Calculated properties

Q: What does r²SCAN give for hexagonal ScCuAl [P-62m, no. 189] (remark: metallic, and in good metals electrons carry most of the heat)?
A: The bulk/shear modulus ratio is 2.10, the compressional wave velocity is 6.14 km s⁻¹, the speed of sound (transverse waves) is 3.31 km s⁻¹, the average speed of sound is 3.70 km s⁻¹, the Debye temperature (ΘD) is 433 K and the minimum lattice thermal conductivity κ_min is 1.1 W/mK.

Q: What does r²SCAN give for tetragonal Sc4TiAs5 [I4/m, no. 87] (remark: metallic, and in good metals electrons carry most of the heat)?
A: The bulk/shear modulus ratio is 1.52, the compressional wave velocity is 6.02 km s⁻¹, the speed of sound (transverse waves) is 3.56 km s⁻¹, the average speed of sound is 3.95 km s⁻¹, the Debye temperature (ΘD) is 435 K and the minimum lattice thermal conductivity κ_min is 1.0 W/mK.

Task: estimate the r²SCAN result for tetragonal NbMnRh2 [P4/mmm, no. 123] (remark: metallic, and in good metals electrons carry most of the heat).
Answer: bulk/shear modulus ratio 2.72, compressional wave velocity 5.62 km s⁻¹, speed of sound (transverse waves) 2.79 km s⁻¹, average speed of sound 3.13 km s⁻¹, Debye temperature (ΘD) 380 K and minimum lattice thermal conductivity κ_min 1.0 W/mK

Task: estimate the r²SCAN result for hexagonal SrNi2Cu3 [P6/mmm, no. 191] (remark: metallic, and in good metals electrons carry most of the heat).
Answer: bulk/shear modulus ratio 2.28, compressional wave velocity 4.84 km s⁻¹, speed of sound (transverse waves) 2.55 km s⁻¹, average speed of sound 2.85 km s⁻¹, Debye temperature (ΘD) 345 K and minimum lattice thermal conductivity κ_min 0.91 W/mK

Task: estimate the r²SCAN result for Ba2Ga2Ge2P [C2/m] (remark: metallic, and in good metals electrons carry most of the heat).
Answer: bulk/shear modulus ratio 1.80, compressional wave velocity 3.79 km s⁻¹, speed of sound (transverse waves) 2.14 km s⁻¹, average speed of sound 2.38 km s⁻¹, Debye temperature (ΘD) 241 K and minimum lattice thermal conductivity κ_min 0.52 W/mK

Task: estimate the r²SCAN result for Sc3VRu4 [R-3m] (remark: metallic, and in good metals electrons carry most of the heat).
Answer: bulk/shear modulus ratio 2.21, compressional wave velocity 5.99 km s⁻¹, speed of sound (transverse waves) 3.18 km s⁻¹, average speed of sound 3.55 km s⁻¹, Debye temperature (ΘD) 425 K and minimum lattice thermal conductivity κ_min 1.1 W/mK

Q: What does r²SCAN give for tetragonal YSc2AgC [P4/mmm, no. 123] (remark: metallic, and in good metals electrons carry most of the heat)?
A: The bulk/shear modulus ratio is 1.58, the compressional wave velocity is 5.87 km s⁻¹, the speed of sound (transverse waves) is 3.44 km s⁻¹, the average speed of sound is 3.82 km s⁻¹, the Debye temperature (ΘD) is 418 K and the minimum lattice thermal conductivity κ_min is 0.96 W/mK.

Task: estimate the r²SCAN result for monoclinic Y2CoCu [P21/m, no. 11] (remark: metallic, and in good metals electrons carry most of the heat).
Answer: bulk/shear modulus ratio 3.06, compressional wave velocity 3.95 km s⁻¹, speed of sound (transverse waves) 1.88 km s⁻¹, average speed of sound 2.12 km s⁻¹, Debye temperature (ΘD) 228 K and minimum lattice thermal conductivity κ_min 0.56 W/mK